{"formula": "CuCrS2", "sg": "#166", "xc": "TPSS", "electron effective mass [m₀]": 0.84}
{"formula": "Ni2AuSn", "sg": "#123", "xc": "LDA", "atomic volume [A^3/atom]": 13.9}
{"formula": "P2Se3", "sg": "#166", "xc": "PBE+D3", "atomic volume [A^3/atom]": 21.1}
{"formula": "LiBiO3", "sg": "R3c", "xc": "PBEsol", "remark": "doubtful", "total (electronic + ionic) dielectric constant": 18.1}
{"formula": "Co", "sg": "#225", "xc": "PBEsol", "unit-cell edge length a [Å]": 3.479, "mass per unit volume [g/cc]": 9.294, "average nearest-neighbor distance [Å]": 2.460, "measured": "a = 3.544 Å (γ (β), face-centered cubic), density 8.8 g/cm³ (fcc, 298 K)"}
{"formula": "In5GaSbBi5", "sg": "Pmm2", "xc": "PBE+D3", "remark": "doubtful: the average over energy may be far from the value at the Fermi level itself, and can even change the other way", "density of states within about 0.4 eV of the Fermi energy [states/eV per atom]": 0.357}
{"formula": "ε-InSe", "sg": "#187", "case": "(0001) biaxial strain, ε = +1%", "xc": "PBE+D3(BJ)", "E_strain [meV atom⁻¹]": 1.069, "mean in-plane normal stress in the tension-positive convention [GPa]": 0.741}
{"formula": "SbAl5PAs5", "sg": "#8", "xc": "r2SCAN", "remark": "doubtful", "harmonic mean of the directional hole effective masses [m₀]": 0.876}